CoAuTe4 [No. 10] | r2SCAN+rVV10 | shear modulus G 31.0 GPa | modulus of elasticity 74.3 GPa | Poisson ratio 0.20 | theoretical density 8.38 g/cm³ | inverse volume compressibility 37.4 GPa | universal anisotropy 1.1
Li5ReO5 [No. 12] | r2SCAN shifted to the HSE06 gap | calculated absorption onset relative to the band gap 0.23 eV | photon energy hν at the 10 per micron onset of direct absorption 2.82 eV | absorption coefficient at 589 nm from direct transitions 1.7 per μm | ideal solar cell efficiency for a 0.5 μm thick absorber with direct absorption only 23.5 %
FrBiSe2 [No. 166] | r2SCAN+rVV10 | me* (∥ ab) 0.15 m_0 | electron effective mass along c 0.87 m_0
Sc3Ru2 [No. 139] | DFT-r2SCAN | n(Sc 3d) per atom summed over filled states 1.8 | EF-referenced center of mass of the occupied Sc 3d partial DOS -1.78 eV | n(Ru 4d) per atom summed over filled states 7.6 | EF-referenced center of mass of the occupied Ru 4d partial DOS -1.96 eV
ordered Ba1.5Sr0.5Mg [No. 123] | DFT-r2SCAN | mean Bader effective charge QB of Ba 0.81 e | mean Bader effective charge QB of Sr -0.22 e | mean Bader effective charge QB of Mg -1.10 e
Ba3Sb2F [No. 63] | r2SCAN+rVV10 | mean Bader atomic volume of barium 28.8 Å^3 | mean Bader atomic volume of antimony 51.7 Å^3 | mean Bader atomic volume of fluorine 16.2 Å^3
ordered Mg0.2Zn0.8O [No. 156] | r2SCAN shifted to the HSE06 gap | calculated absorption onset relative to the band gap 0.01 eV | photon energy hν at the 10 per micron onset of direct absorption 3.93 eV | absorption coefficient at 589 nm from direct transitions 0.00 per μm | ideal solar cell efficiency for a 0.5 μm thick absorber with direct absorption only 8.0 %
ordered Sr0.5Ca0.5GaAl [No. 164] | DFT-r2SCAN | DOS at EF 0.29 per eV per atom
β-ZrSi [No. 63] | DFT-r2SCAN | mean Bader effective charge QB of Zr 1.32 e | mean Bader effective charge QB of Si -1.32 e
HfNbSi [No. 129] | DFT-r2SCAN | bulk modulus K 166 GPa
Y3Mg7Ru [No. 194] | DFT-r2SCAN | shortest Y–Ru bond length 2.74 Å | first-neighbor distance r(Mg–Mg) 2.99 Å
Fr2NaMnAs2 [Ibam] | r2SCAN+rVV10 | magnitude of the As quadrupole coupling constant 35.3 MHz | frequency of the uppermost As NQR line 19.8 MHz
Sr2(PO4)Cl [No. 57] | r2SCAN shifted to the HSE06 gap | refractive index na at 589 nm 1.68 | n (E ∥ b, λ = 589 nm) 1.67 | refractive index at 589 nm for light polarized along c 1.68
Cu8Zn2Ga [No. 12] | DFT-r2SCAN | shortest Cu–Zn bond length 2.51 Å | first-neighbor distance r(Cu–Cu) 2.52 Å | shortest Cu–Ga bond length 2.55 Å
NaLaP4O12 [No. 14] | DFT-r2SCAN | mean Bader atomic volume of sodium 9.2 Å^3 | mean Bader atomic volume of lanthanum 18.1 Å^3 | mean Bader atomic volume of phosphorus 2.8 Å^3 | mean Bader atomic volume of oxygen 16.4 Å^3
La3Ag4In2 [C2/m] | DFT-r2SCAN | spectral width of the indefinite-permittivity range 0.00 eV | average imaginary part of the interband relative permittivity (800–2500 nm) 39
antiperovskite Ce3AlN | DFT-r2SCAN | ε″ (interband, 0.5 eV) 19 | ε″ (interband, 0.75 eV) 40 | ε″ (interband, 1 eV) 48 | ε″ (interband, 1.25 eV) 45 | ε″ (interband, 1.5 eV) 26 | ε″ (interband, 2 eV) 17
Ta4NiGe [No. 97] | DFT-r2SCAN | electric field gradient Vzz at Ta -14.6 ×10²¹ V/m² | (Vxx − Vyy)/Vzz at the Ta site 0.34 | magnitude of the Ta quadrupole coupling constant 1120 MHz | frequency of the uppermost Ta NQR line 237 MHz | electric field gradient Vzz at Ni 3.69 ×10²¹ V/m² | (Vxx − Vyy)/Vzz at the Ni site 0.00
CoNbTe5 [No. 63] | r2SCAN+rVV10 | maximum ρλ over the transport axes 51.4 ×10⁻¹⁶ Ω m²
V3PdN [No. 63] | DFT-r2SCAN | plasma energy 1.77 eV | rms Fermi velocity ⟨v_F²⟩^(1/2) 1.50 ×10⁵ m/s | product of resistivity and mean free path 26.0 ×10⁻¹⁶ Ω m² | lowest plasma frequency ωp 1.44 eV | highest plasma frequency ωp in any direction 2.12 eV | resistivity–mean free path product along the best axis 19.3 ×10⁻¹⁶ Ω m²
CrPt4CuGa2 [No. 123] | DFT-r2SCAN | bulk modulus K 204 GPa
BaY2Si3O10 [No. 11] | DFT-r2SCAN | mean Bader atomic volume of barium 25.1 Å^3 | mean Bader atomic volume of yttrium 12.7 Å^3 | mean Bader atomic volume of silicon 2.8 Å^3 | mean Bader atomic volume of oxygen 15.9 Å^3
Sr2Pt3AlSi4 [No. 115] | DFT-r2SCAN | R at λ = 450 nm 38 % | R at λ = 550 nm 47 % | R at λ = 633 nm 59 % | R at λ = 650 nm 61 %
Ta6NbPd [No. 65] | DFT-r2SCAN | electric field gradient Vzz at Nb 10.8 ×10²¹ V/m² | (Vxx − Vyy)/Vzz at the Nb site 0.04 | magnitude of the Nb quadrupole coupling constant 83.9 MHz | frequency of the uppermost Nb NQR line 14.0 MHz | electric field gradient Vzz at Pd -2.52 ×10²¹ V/m² | (Vxx − Vyy)/Vzz at the Pd site 0.50
K6CdF12 [No. 148] | DFT-r2SCAN | total magnetic moment per atom 0.2 Bohr magnetons per atom
Tl2MnZr2Te6 [C2/m] | r2SCAN+rVV10 | shortest Mn–Te bond length 2.90 Å | shortest Zr–Te bond length 2.91 Å | shortest Tl–Te bond length 3.35 Å
Ag2O [No. 63] | DFT-r2SCAN | energy above the convex hull 29 meV/atom | cohesion energy 2.98 eV atom⁻¹ | theoretical density 8.15 g/cm³ [experiment: Ag2O (Pn-3m): cohesive energy 849.32 kJ/mol (enthalpy of atomisation at 298 K), density 7143 kg/m³ (290 K)]
WNi2Rh2 [C2/m] | DFT-r2SCAN | DOS at EF 1.15 per eV per atom
Au4Sb [No. 87] | DFT-r2SCAN | ε″ (interband, 0.5 eV) 79 | ε″ (interband, 0.75 eV) 68 | ε″ (interband, 1 eV) 60 | ε″ (interband, 1.25 eV) 49 | ε″ (interband, 1.5 eV) 37 | ε″ (interband, 2 eV) 23
Y2Au5Zn3 [No. 36] | DFT-r2SCAN | formation enthalpy -0.6 eV atom⁻¹
CaSe2O5 [No. 61] | DFT-r2SCAN | ΔE(VB1–VB2) 0.00 eV
La8GeSe4S3 [No. 166] | r2SCAN+rVV10 | maximum ρλ over the transport axes 34.3 ×10⁻¹⁶ Ω m²